Simulation summary

tetragonal P42/nmc ZrO2 with C occupying 3.12% of anion sites and compensating V_O on 3.12% of O sites, stress-free, Zr32C2O60 cell by r2SCAN+rVV10 => ECN(Zr) 6.7, d_mean(Zr), bond length 2.165 Å, ECN(O) 3.5, d_mean(O), bond length 2.164 Å, ECN(C) 4.0, d_mean(C), bond length 2.167 Å
copper dialuminide (space group I4/mcm, no. 140), F atoms randomly occupying interstitial sites, 11.9 per 100 lattice sites, atoms at rest, averaged over directions by r2SCAN + Kubo-Greenwood on PBEsol geometries (remark: not checked against measurements; a cell changed shape, which a film might not allow) => electrical resistivity in the T → 0 limit 41.7 μΩ-cm, residual electrical resistivity normalized by defect concentration 3.5 μΩ cm per % of sites
monoclinic hafnium(IV) oxide (space group P21/c, no. 14), Sn substituting for Hf paired with an interstitial Cu atom (Sn_Hf–Cu_i), charge 0, spin 1/2, about C1 symmetry, nucleus: Cu with 3 O at 1.97 to 2.03 Å, 1 Sn at 2.45 Å and 2 Hf at 2.75 Å, part of the defect, 2.45 Å from the atom with the most spin by HSE06 (remark: transition-metal guests' couplings missed their lab check; this charge is never the stable one; much of the isotropic part may be the PAW potential's error; the orbital term is left out, and may be large) => copper-63 isotropic hyperfine parameter 241 MHz
reaction Al(CH3)3* → Al(CH3)2* + CH3* on Al-terminated γ-TiAl(110) precovered with 6.6 I per nm², 1.37 nm² cell by optB88-vdW//rev-vdW-DF2 (remark: the same calculation in rev-vdW-DF2 missed its lab check on clean surfaces' barriers; the saddle has no imaginary mode on a rigid slab; the surface itself rearranges; the layer rearranges into a higher form than its reference, and a lower one may exist; may include a further rebuilding of the surface; getting through the layer probably has a higher barrier) => ETS − E(gas-phase reactant) 1.47 eV
elementary step SiFCH3* + * → SiCH3* + F* on Mo5Si3(110) with Si termination by harmonic transition-state theory on RPBE//rev-vdW-DF2 => log10(kf/s⁻¹) at 200 °C 3.9, log10(kf/s⁻¹) at 300 °C 5.4, log10(kf/s⁻¹) at 400 °C 6.5, log10 kb (s⁻¹ per site, unit coverages) at 300 °C 7.7
theta-aluminum(III) oxide (space group C2/m, no. 12), F substituting for O (F_O), on the O site with 3 Al neighbours at a mean 1.79 Å, net spin 0 μB at charge +1 and 1 μB at charge 0, in a metastable form at charge +1 by HSE06 (remark: one charge is never the lowest (negative U); such energies were too low in their lab check) => optical ionization energy (vertical) for electron detrapping from charge 0 3.35 eV, vertical transition energy for radiative hole capture, initial charge state 0 3.23 eV
(-111) face of β-ZrF4, reaction ZrH3* + F* + SiH4(g) → ZrH4* + SiH3F(g) at a top Zr atom (originally bonded to 6 F), 1.80 nm² cell by r2SCAN+rVV10 (remark: not checked against measurements) => ΔE_rxn for the ligand-uptake step 0.35 eV
a-InZnO (In:Zn = 1:5), hydroxyl's O at interstitial H (charge -1; with two electrons trapped on metals) by r2SCAN ΔSCF (remark: a learned potential made the glass; without the cell's charged background, about 0.2 eV higher per unit of positive charge; most sites may ionize in a larger cell; some sites include a lasting rearrangement of the glass; most sites are probably less stable than at charge +1) => O 1s XPS binding-energy shift from the element's mean in the defect-free film (24-site average) 1.11 eV, O 1s chemical shift with respect to the average O 1s binding energy in the defect-free film, lowest of 24 sites 0.10 eV, maximum ΔEB(O 1s) over 24 sites, referenced to the mean for O in the defect-free film 1.89 eV, ΔBE(O 1s) vs. the defect-free film's O mean, avg. of the 8 sites bonded to 1 In + 2 Zn 1.25 eV, O 1s ⟨ΔEb⟩ over the 3 sites with bonds to 2 Zn (zero at the mean O binding energy of the film without defects) 0.65 eV, O 1s ⟨ΔEb⟩ over the 11 sites with bonds to 3 Zn (zero at the mean O binding energy of the film without defects) 1.20 eV
vacant O site near the boundary between Al2SiO5 and GaN(0001), 2.5 Å into the amorphous Al2SiO5 from interface 2, the N face, (000-1), of GaN against Al2SiO5, at a site bonded to 1 Al + 1 Si, Fermi level at the VBM of GaN, against O2 molecules by HISS (remark: one site in one model; not converged with the cell's size; not checked against measurements) => formation energy for a defect charge of +1 3.16 eV, formation energy for a defect charge of 0 5.57 eV
Cr adatom on Rh(110) by r2SCAN+rVV10 (remark: this method missed its lab check on barriers; the slab's magnetism may be an artefact) => Ea for hopping along the fast-diffusion direction 0.258 eV, activation energy for adatom hopping in the second easiest direction 1.163 eV, Ea for exchange with a surface atom 0.574 eV
single free-standing layer of hexagonal BN, one impact of a neutral 50 eV Ar atom, incident at 30° from the normal, on a line that passes 1.61 Å from B at the top and 0.39 Å from N at the top, slab at 0 K, at the moment of the greatest force on the projectile by r2SCAN (remark: not checked against measurements; one trajectory, not a mean) => potential energy U, with U = 0 for the slab at rest and the projectile infinitely far away 16.55 eV
bare Mo(110), ordered monolayer of the alcohol C10H5F17O (R-OH → RO* + ½ H2, R = 1H,1H,2H,2H-perfluorodecyl), 3.58 molecules per nm², 1 per cell by optB88-vdW on rev-vdW-DF2 geometries (remark: not checked against measurements) => average reaction energy per adsorbate (uncoated surface and gas as reference, negative = favourable) -2.90 eV
ruthenia (space group P42/mnm, no. 136), P diffusing interstitially, in the fastest direction, within the (001) plane, under 1 bar of P2, as if the solution stayed dilute and no compound formed by PBEsol + harmonic transition-state theory on rescaled r2SCAN geometries and vibrations (remark: not checked against measurements; run without spin, though r2SCAN would give the crystal moments; one saddle of the network is mostly a move of host atoms, with an assumed prefactor; a lower path may have been missed; beyond the dilute limit, so only a formal value) => log₁₀[Φ/(atoms m⁻¹ s⁻¹)] at 100 °C 1.9, log₁₀[Φ/(atoms m⁻¹ s⁻¹)] at 400 °C 8.4, log₁₀[Φ/(atoms m⁻¹ s⁻¹)] at 800 °C 11.6
aqueous H2O2–H3O⁺ oxidation of the Si–Si bond of SiH2(SiH3)–SiH3 as a molecular model of silicon, 3 further explicit waters, etchant at 1 mol/L, its parts already together, one-step oxidation by ωB97M-V/SMD//B3LYP-D4 (remark: this method missed its lab check) => gas-phase electronic component of the free-energy barrier at 25 °C 112.5 kJ mol⁻¹, continuum solvation component of the Gibbs free energy barrier at 25 °C -33.8 kJ mol⁻¹, zero-point energy contribution to the Gibbs free energy of activation at 25 °C 0.7 kJ mol⁻¹, thermal correction to ΔH‡ at 25 °C (ZPE not included) -0.5 kJ mol⁻¹, entropy term (-TΔS) of the free energy barrier at 25 °C 50.1 kJ mol⁻¹
reaction Si2Cl6* → 2 SiCl3* on Si-terminated TaSi2(10-12) precovered with 7.9 Cl per nm², 1.53 nm² cell by optB88-vdW//rev-vdW-DF2 (remark: the same calculation in rev-vdW-DF2 missed its lab check on clean surfaces' barriers; the surface itself rearranges; the layer rearranges into a lower form than its reference; an adsorbed state may be short-lived; the barrier may be too high, as the path starts above the reactants' lowest state; counts from the reactant's rearranged layer; the top may be too high, as its layer is in a higher form than the reactant's; may include a further rebuilding of the surface; DFT didn't follow the whole path) => intrinsic activation energy of the surface step, from the adsorbed reactant 2.64 eV
the aqueous conversion of [Au(SO4)2(H2O)2]⁻ (square planar, singlet, ligand bound by 2 sulfuryl O) to [Au(HSO4)(SO4)(OH)]⁻ (square planar, singlet, ligand bound by 3 sulfuryl O, protonated at sulfuryl O), balanced by liquid water; ligand, in any protonation state: sulfate by PBE0-D3(BJ)/SMD//B3LYP-D4 with no outer waters (remark: not checked against measurements) => change in standard Gibbs free energy at 25 °C 3.6 kJ mol⁻¹
the reaction CH3OH* → CH3* + OH* on Ru(0001) precovered with 2.9 PF3 per nm², 1.02 nm² cell by rev-vdW-DF2 (remark: the program warned about an electronic state) => C-O bond length in the transition state (breaking bond) 2.20 Å, imaginary frequency of the transition state (magnitude, rigid slab) 435 1/cm, net Bader charge of the adsorbate at the transition state -0.23 e, change in forward activation energy on including zero-point energy -0.17 eV
a-InGaZnO (In:Ga:Zn = 5:1:6), O atom (bonded to 1 In and 3 Zn; 3.89 Å from the defect) at interstitial H (charge +1; as a hydroxyl; nearest metals Zn at 2.5 Å, Zn at 2.5 Å, Zn at 2.5 Å, Zn at 2.6 Å and Zn at 2.8 Å) by r2SCAN (remark: not checked against measurements; a learned potential made the glass; includes a lasting rearrangement of the glass; without the cell's charged background, about 0.2 eV higher per unit of positive charge; with the core hole its sign may differ) => ΔEB(O 1s, initial state) with respect to the pristine-film O average 0.36 eV, change in the atom's initial-state O 1s binding energy on introducing the defect -0.05 eV
platinum dialuminide (space group Fm-3m, no. 225), V_Al–B complex, B next to 3 Pt and 3 Al, including the vacancy's formation, B taken from α-rhombohedral B, removed Al referred to the pure element by r2SCAN (remark: not checked against measurements) => dissolution energy neglecting zero-point vibrations 2.82 eV
elementary step NH3* → NH2* + H* on NH-covered Ir(211) with 9.1 preadsorbed NH per nm², 1.09 nm² cell by optB88-vdW//rev-vdW-DF2 (remark: not checked against measurements; the layer rearranges into a higher form than its reference, and a lower one may exist) => surface reaction energy ΔE, each adsorbate in its own cell 0.54 eV
bixbyite diindium trioxide, Mo substituting for In paired with an interstitial F atom (Mo_In–F_i), charge +1, spin 1/2, on the In site with 6 O at a mean 2.19 Å, about C1 symmetry, nucleus: In with 6 O at 2.13 to 2.22 Å, 3.42 Å from the atom with the most spin by HSE06 => ¹¹⁵In nuclear quadrupole coupling constant 192 MHz, quadrupolar asymmetry parameter ηQ 0.46, net spin within the atom's Voronoi cell 0.005 electrons, s-projected spin magnetization within the atom's PAW sphere 0.005 electrons, net p-electron spin within the atom's projector augmented-wave sphere 0.002 electrons
t-phase ZrO2 (space group P42/nmc) with 3.12 cation% Si and 3.12 cation% Ti, stress-free, one quasi-random Zr30SiTiO64 cell by HSE06 on r2SCAN+rVV10 geometries (remark: not checked against measurements) => theoretical electronic band gap (counting any defect levels) 5.1 eV
bare AlN(10-10), C atom (in C2H5; bonded to 2 H and C, and to Al of the surface) of reacted GaEt3 (split into C4H10Ga (on Al and N) and C2H5 (on Al)), coverage 1.08 per nm² by r2SCAN+rVV10 (remark: other products may be lower) => length of the shortest carbon–hydrogen bond 1.09 Å, maximum C–H bond length 1.10 Å, bond length d(C-C) 1.53 Å, C(adsorbate)-Al(surface) bond distance 1.98 Å, vertical position with respect to the top non-H surface atom prior to adsorption 2.1 Å
periclase (magnesium monoxide), B substituting for Mg paired with Ti substituting for Mg (B_Mg–Ti_Mg), charge +1, spin 1, about C1 symmetry, nucleus: B with 3 O at 1.39 to 1.40 Å and 3 Mg at 2.40 to 2.46 Å, part of the defect, 3.13 Å from the atom with the most spin by HSE06 (remark: in a test radical the isotropic part was over 25% off the all-electron value) => isotropic ¹¹B hyperfine coupling constant 7.35 MHz, dipolar hyperfine coupling T of ¹¹B (A∥ = a_iso + 2T) 0.85 MHz
α-gallium mononitride, P substituting for N paired with an interstitial H atom (P_N–H_i), net spin 1 μB at charge 0 and 0 μB at charge -1, in a metastable form at charge -1 by HISS (remark: one charge is never the lowest (negative U)) => mass-weighted lattice relaxation ΔQ between the 0 and -1 charge states 2.35 amu^½ Å, maximum displacement of any atom between the q = 0 and q = -1 geometries 0.54 Å
α-SiO2 (quartz) (10-10) with 7.6 vicinal Si–OH per nm², etch step (*O)2SiF2 + H2O(g) → (*O)SiF2(OH) + *OH (H2O breaking the Si-O back bond; once the site has reacted with 1 HF), 1.31 nm² cell by r2SCAN+rVV10 => energy of the highest occupied state of the initial slab, referenced to vacuum -8.29 eV, pre-reaction lowest unoccupied energy level of the slab with respect to vacuum -2.08 eV, dipole change Δμ per cell along the outward surface normal (TS minus starting surface) -0.11 e Å
Nb at the Σ11 (113)[1-10] symmetric tilt grain boundary in fcc Cu, one solute atom per 0.85 nm² by PBEsol (remark: only its sign in r2SCAN was checked against measurements) => change in Griffith work of interfacial separation per solute atom (Rice-Wang, negative if embrittling), solute at the energetically preferred site on either fracture surface 0.03 eV
m-zirconium(IV) oxide, Al substituting for Zr paired with N substituting for O (Al_Zr–N_O), charge +1, spin 1/2, on the O site with 3 Zr at a mean 2.09 Å, about C1 symmetry, nucleus: Al with 4 O at 1.79 to 2.08 Å and 1 N at 1.93 Å, part of the defect, 1.93 Å from the atom with the most spin by HSE06 (remark: this charge is never the stable one; the isotropic part lacks core polarization) => smallest-magnitude principal component of A(²⁷Al) -27.1 MHz, ²⁷Al principal hyperfine constant Aii (middle in magnitude) -29.0 MHz, largest-magnitude principal value of the ²⁷Al hyperfine tensor -29.6 MHz
Ta interstitial in a-Zr41Si11N48, relaxed from the largest voids, mean over sites by r2SCAN (remark: a learned potential made the glass) => Ta Bader charge in the transition state for the lowest-barrier migration hop 1.50 e, volume assigned to tantalum by Bader partitioning at the transition state of the lowest-activation-energy hop 15.8 Å³, magnetic moment of Ta at the saddle point of the lowest-barrier hop 0.1 μ_B, shortest interatomic distance to Ta at the saddle point of the minimum-barrier jump 2.04 Å
Ni(PF3)4 on Al/Ni-terminated NiAl(110) in the presence of preadsorbed hydrogen (11.0 × 10¹⁴ atoms/cm²), 1.64 nm² cell by r2SCAN+rVV10//rev-vdW-DF2 (remark: the same calculation in rev-vdW-DF2 missed its lab check on clean surfaces) => adsorption energy E_ads (negative = bound) -0.62 eV, adsorption energy penalty vs. the clean surface (positive = weaker binding) -0.10 eV
amorphous In-Ga oxide (In:Ga = 3:1), In atom (bonded to 6 O; 3.91 Å from the defect) at interstitial H (charge -1; as H on metal; nearest metals In at 1.8 Å, In at 1.9 Å, Ga at 2.8 Å, In at 3.1 Å and In at 3.4 Å) by HSE06 on r2SCAN geometries (remark: such values missed their lab check, which had only other elements; a learned potential made the glass; usually not the lowest form at this charge) => C_Q(¹¹⁵In) 219 MHz
Ti (space group P63/mmc), dissolved Ni by RPBE on r2SCAN geometries (remark: the same calculation in r2SCAN missed its lab check on differences between solutes; this route is in doubt) => Q_vac (equilibrium, from the most stable site) 2.71 eV